First-principles data

Formula, Symmetry, Theory, 3d orbital population per Cr atom (occupied states), Centroid of the occupied Cr 3d PDOS (E_F = 0) [eV], 4d orbital population per Ru atom (occupied states), Centroid of the occupied Ru 4d PDOS (E_F = 0) [eV], 4d orbital population per Rh atom (occupied states), Centroid of the occupied Rh 4d PDOS (E_F = 0) [eV]
CrRuRh2, No. 139, r2SCAN, 4.9, -2.24, 7.1, -3.15, 8.2, -3.16